Compound & System & Theory & Remark & Result \\
\hline
uncovered Cu(111) surface & reaction CoCp(CO)2 → Co(C5H5)(CO)* + CO* (dissociative adsorption), 0.88 nm² supercell & RPBE//r²SCAN+rVV10 & r2SCAN+rVV10 missed its lab check on barriers; a structure isn't fully relaxed & activation energy with respect to the adsorbed reactant 0.32 eV; transition state energy with respect to the isolated reactants 1.01 eV; E$_a$,rev 0.52 eV; ΔE‡_overall, largest rise from any state to a subsequent one 1.01 eV \\
m-ZrO$_2$ (-111) slab in vacuum (P21/c, 6 cation layers) & with 2 H2O taken up on each face, doped with 2 N for O and 1 O vacancy per 44 Å² cell, dopants in the second cation layer & r²SCAN on r²SCAN+rVV10 geometries & the same calculation in r2SCAN+rVV10 missed its lab check & energy of segregation from the center of the slab (negative if exothermic) -0.026 eV per N \\